DFT results

We ran rev-vdW-DF2 on MoOI adsorbed on the Si-terminated Mo5Si3(110) surface and found that its ΔE_ZPE,ads is 0.03 eV, its net Bader charge of the adsorbate is -0.95 e, its ΔΦ_ads at an area of 1.01 nm² per adsorbate is -0.34 eV and its highest unscaled harmonic adsorbate frequency ω_max is 460 cm⁻¹.
We ran rev-vdW-DF2 on CH3I on ZrSi2(021) (axes c < a < b), Si termination and found that its ΔE_ZPE,ads is 0.01 eV, its net Bader charge of the adsorbate is -0.07 e, its ΔΦ_ads at an area of 0.92 nm² per adsorbate is -0.64 eV and its highest unscaled harmonic adsorbate frequency ω_max is 3100 cm⁻¹.
When Al(C2H5)2(EtCp) adsorbed on Al-terminated NiAl(100) is calculated with rev-vdW-DF2 (remark: an adsorbate's ring lies on the surface, and has nearly left its metal; some starts fell apart, so it may be short-lived), the ΔE_ZPE,ads is -0.11 eV, the net Bader charge of the adsorbate is -2.89 e, the ΔΦ_ads at an area of 1.49 nm² per adsorbate is -0.07 eV and the highest unscaled harmonic adsorbate frequency ω_max is 3000 cm⁻¹.
When Al(CH3)BrCl at Al-terminated ZrAl3(110) (D0₂₃ phase) is calculated with rev-vdW-DF2, the ΔE_ZPE,ads is 0 eV, the net Bader charge of the adsorbate is -1.07 e, the ΔΦ_ads at an area of 1.47 nm² per adsorbate is 0.31 eV and the highest unscaled harmonic adsorbate frequency ω_max is 3006 cm⁻¹.
When cyclo[CH2CH2CH2CH2CH2CH2CHCH]* on Al/Cu-terminated θ CuAl2 (101) is calculated with rev-vdW-DF2, the ΔE_ZPE,ads is 0.01 eV, the net Bader charge of the adsorbate is -0.06 e, the ΔΦ_ads at an area of 1.41 nm² per adsorbate is -0.69 eV and the highest unscaled harmonic adsorbate frequency ω_max is 3030 cm⁻¹.
We ran rev-vdW-DF2 on cyclo[C(CH2CH3)CH2CH2CH2CH] adsorbed on Co/Si-terminated CoSi2(110) and found that its ΔE_ZPE,ads is 0.02 eV, its net Bader charge of the adsorbate is -1.16 e, its ΔΦ_ads at an area of 1.21 nm² per adsorbate is -0.52 eV and its highest unscaled harmonic adsorbate frequency ω_max is 3008 cm⁻¹.
When SiI3CH3 adsorbed on the TiSi2 (131) facet terminated by silicon and titanium (C54 structure, a axis shortest, c axis longest) is calculated with rev-vdW-DF2 (remark: an adsorbate has partly split; some starts fell apart, so it may be short-lived), the ΔE_ZPE,ads is -0.03 eV, the net Bader charge of the adsorbate is -1.00 e, the ΔΦ_ads at an area of 1.11 nm² per adsorbate is -0.11 eV and the highest unscaled harmonic adsorbate frequency ω_max is 3042 cm⁻¹.
We ran rev-vdW-DF2 on CH3CH2CH2CH3* on Ir(100) and found that its ΔE_ZPE,ads is -0.07 eV, its net Bader charge of the adsorbate is 0.08 e, its ΔΦ_ads at an area of 1.19 nm² per adsorbate is -0.62 eV and its highest unscaled harmonic adsorbate frequency ω_max is 3020 cm⁻¹.
We ran rev-vdW-DF2 on CH3 adsorbed on Mo/Si-terminated tetragonal MoSi2(110) and found that its ΔE_ZPE,ads is 0.14 eV, its net Bader charge of the adsorbate is -0.67 e, its ΔΦ_ads at an area of 1.25 nm² per adsorbate is -0.17 eV and its highest unscaled harmonic adsorbate frequency ω_max is 3008 cm⁻¹.